{"compound": "clean Si(001)-2×1, strained by −1.5% in its plane", "system": "neutral Bi atom on Si's site, 2.29 nm² cell", "method": "r²SCAN+rVV10", "remark": "this method missed its lab check; may include the trapping of the dopant's carrier; the reference's carrier lies at the surface, so it depends on that one's depth", "segregation energy to the 6th atomic layer from the 9th (negative = energetically favored) [eV]": -0.14}